When a neutral Zr vacancy defect in a sheet of ZrS2Br2 (30-atom host supercell) is calculated with DFT (PBEsol), the IP is 6.15 eV.